Simulation summary

MS1 run on MoZn3(111) (Pm-3m), 6.6 Å film finished: density of states within about 0.2 eV of the Fermi energy = 0.877 states/eV per atom
HSE06 hybrid DFT run on Ti5Pt4Pd(110) (P4/mmm), 7.9 Å film finished: density of states within about 0.2 eV of the Fermi energy = 0.768 states/eV per atom
DFT (PBEsol) run on FeIr2Pt(100) (I-4m2), 5.7 Å film finished: density of states within about 0.2 eV of the Fermi energy = 1.368 states/eV per atom, spin polarisation of the electronic states near the Fermi level = -6.44 %, maximum local spin moment = 3.076 Bohr magnetons
r²SCAN+D3(BJ)-ATM run on hcp Al (P63/mmc) finished: density of states within about 0.2 eV of the Fermi energy = 0.382 states/eV per atom, mean Fermi speed = 15.27 10⁵ m/s
BLYP run on CoPdSn2 (P-3m1) finished: density of states within about 0.2 eV of the Fermi energy = 0.551 states/eV per atom, mean Fermi speed = 6.464 10⁵ m/s
r²SCAN+D3(BJ) run on Ti4AlSiN2 (P-6m2), (11-20) surface, 7.4 Å film finished: density of states within about 0.2 eV of the Fermi energy = 0.585 states/eV per atom
DFT (PBEsol) run on HfPd5In4(110) (P4/mmm), 9.4 Å film (remark: doubtful) finished: density of states within about 0.2 eV of the Fermi energy = 0.425 states/eV per atom
HSE06 hybrid DFT run on thorium mononitride, (001)-oriented film, about 13 Å thick, with Zr for the outermost Th finished: density of states within about 0.2 eV of the Fermi energy = 0.336 states/eV per atom
HSE06 hybrid DFT run on TaWSi4(101) (P4/mmm), 12.0 Å film finished: density of states within about 0.2 eV of the Fermi energy = 0.325 states/eV per atom
r²SCAN+rVV10 run on Mg3PdAu (Cmcm) finished: density of states within about 0.2 eV of the Fermi energy = 0.281 states/eV per atom
HSE06 hybrid DFT run on LaZn2GaAl, (100)-oriented film, about 10 Å thick ({100} on the underlying tetragonal axes), with Pb for the outermost Al finished: density of states within about 0.2 eV of the Fermi energy = 0.394 states/eV per atom
WC run on Mg2Ir2Al(010) (Immm), 11.1 Å film finished: density of states within about 0.2 eV of the Fermi energy = 0.459 states/eV per atom
MS-B86bl run on TaPtSe5 (Cmcm), ultrathin sheet, 1 layer (remark: doubtful) finished: density of states within about 0.2 eV of the Fermi energy = 0.219 states/eV per atom
DFT (PBEsol) run on Y5Sc4In4 (I4/m), (101) surface, 8.8 Å film finished: density of states within about 0.2 eV of the Fermi energy = 1.523 states/eV per atom
HISS+SOC run on Ru2PtCuAl2 (Cmmm), (100) surface, 8.3 Å film finished: density of states within about 0.2 eV of the Fermi energy = 0.473 states/eV per atom
DFT (PBEsol) run on Rb2NaNiF6 (Fm-3m), (110) surface, 11.8 Å film finished: density of states within about 0.2 eV of the Fermi energy = 0.342 states/eV per atom, spin polarisation of the electronic states near the Fermi level = 99.98 %, maximum local spin moment = 0.910 Bohr magnetons
r²SCAN+SOC run on TiNbAu(100) (P4/nmm), 8.3 Å film finished: density of states within about 0.2 eV of the Fermi energy = 0.870 states/eV per atom
DFT (PBEsol) run on LaNbSi3(11-20) (P6_3/mmc), 12.4 Å film finished: density of states within about 0.2 eV of the Fermi energy = 0.666 states/eV per atom
LDA+U run on HoAuPb (F-43m) finished: density of states within about 0.2 eV of the Fermi energy = 1.113 states/eV per atom, mean Fermi speed = 1.305 10⁵ m/s, spin polarisation of the electronic states near the Fermi level = -81.40 %, maximum local spin moment = 3.758 Bohr magnetons
DFT (PBEsol) run on Au6Sn2Bi (C2/c), (001) surface, 7.0 Å film finished: density of states within about 0.2 eV of the Fermi energy = 0.346 states/eV per atom
r2SCAN meta-GGA run on Ag5Al2(10-11) (R-3m), 10.0 Å film (remark: doubtful: the cells may differ in a second way, such as a distortion that only some of them made, so their differences needn't come from the stated change) finished: density of states within about 0.2 eV of the Fermi energy = 0.314 states/eV per atom
optB88-vdW run on Pd (Fm-3m), (111) surface, 8.9 Å film finished: density of states within about 0.2 eV of the Fermi energy = 2.515 states/eV per atom
DFT-LDA run on MgPd2(100) (Pnma), 10.9 Å film finished: density of states within about 0.2 eV of the Fermi energy = 0.412 states/eV per atom
r²SCAN+D3(BJ)-ATM+SOC run on RhTeS2 (R-3m) finished: density of states within about 0.2 eV of the Fermi energy = 0.288 states/eV per atom, mean Fermi speed = 6.164 10⁵ m/s
r2SCAN meta-GGA run on YScCu, (110) film, about 12 Å thick (on the ordered crystal's own axes), with Zn for the outermost Cu finished: density of states within about 0.2 eV of the Fermi energy = 1.292 states/eV per atom
r2SCAN meta-GGA run on WIr2Ga, (110)-oriented film, about 10 Å thick, with In for the outermost Ga finished: density of states within about 0.2 eV of the Fermi energy = 0.590 states/eV per atom
HSE06 hybrid DFT run on CaScTaIr2 (I-4m2) finished: density of states within about 0.2 eV of the Fermi energy = 0.533 states/eV per atom
HSE06 hybrid DFT run on ZrPd2Al5, (100)-oriented film, about 10 Å thick (on the ordered crystal's own axes), with Cd for the outermost Al finished: density of states within about 0.2 eV of the Fermi energy = 0.391 states/eV per atom
DFT-LDA run on ordered W0.5Mo0.5Al (P4mm) finished: density of states within about 0.2 eV of the Fermi energy = 0.477 states/eV per atom, mean Fermi speed = 4.564 10⁵ m/s
HSE06 hybrid DFT run on ScPdSi (P-6m2) finished: density of states within about 0.2 eV of the Fermi energy = 0.265 states/eV per atom
HISS run on Zr2TaMoC4(11-20) (R3m), 4.8 Å film finished: density of states within about 0.2 eV of the Fermi energy = 0.195 states/eV per atom
OFR2 run on Mg3PdIn, (001) film, about 9 Å thick (on the ordered crystal's own axes) (remark: doubtful) finished: density of states within about 0.2 eV of the Fermi energy = 0.573 states/eV per atom